Computed values

c-Si, zinc–copper complex (Zn_Si–Cu_i), charge +1, spin 1, about C3v symmetry, nucleus: Si with 3 Si at 2.35 Å, 1 Zn at 2.55 Å and 1 Cu at 2.58 Å, with the most spin, mean of 3 alike
functional: DD-PBE0 on HSE06 geometries
remark: the ground state is unsure; probably depends on the cell's size; the isotropic part lacks core polarization
²⁹Si isotropic hyperfine coupling constant: -21.9 MHz
silicon-29 dipolar hyperfine coupling constant (A∥ − A_iso)/2: -10.8 MHz